First-principles data

Formula	Space group	System	Theory	Result
Os4ThB4	No. 86	temperature: 300, doping: 20	r²SCAN	complexity factor (n-type, 10²⁰ carriers/cm³, 300 K) 4.0; n-type PF_best/PF_worst at 300 K and the optimal doping for the best axis 4.1; complexity factor (p-type, 10²⁰ carriers/cm³, 300 K) 3.4; dual-sign Seebeck coefficient at 300 K -14 μV K⁻¹
ZrSnTe4	Cmc21	temperature: 300, doping: 20	r²SCAN	complexity factor (n-type, 10²⁰ carriers/cm³, 300 K) 2.4; n-type PF_best/PF_worst at 300 K and the optimal doping for the best axis 3.8; complexity factor (p-type, 10²⁰ carriers/cm³, 300 K) 0.8; p-type power factor anisotropy at 300 K (best-axis peak over worst-axis value at the same doping) 2.9